formula; space group; case; method; theoretical band gap [eV]
orthorhombic SrCaMg4Ag2 intermetallic; Pmm2; -; LAK; 0.0
Ti2PtCuAl2; P-6m2; -; MS-B86bl; 0.0
monoclinic Nb2Co7 intermetallic; C2/m; (0 0 1) surface plane, 11.7 Å thin film; HSE06; 0.0
Lu2ZrO5; Cmcm; (110) surface, 7.6 Å film; rev-vdW-DF2; 3.5
rhombohedral lanthanum rhodium selenide La2RhSe; R-3m; -; HSE06; 0.0
monoclinic magnesium platinum silver oxide Mg2PtAg3O6 (1 0 0) surface; C2/m; 7.6 Å thin film; PBEsol; 0.0
orthorhombic NbV2Ir5 intermetallic; Amm2; -; r²SCAN; 0.0
monoclinic InGa4NAs4 (0 1 0) surface; Cm; 5.9 Å thin film; PBEsol; 0.6
Y5CuTe4; I4/m; (110) surface, 13.4 Å film; HSE06; 0.0
tetragonal Sr2AsBr; I41/amd; -; r²SCANh; 2.0
orthorhombic CsRbCdPb intermetallic; Ama2; -; GW (G₀W₀@r²SCAN); 0.7
orthorhombic Li2SiS3; Cmc21; -; HSE06; 4.1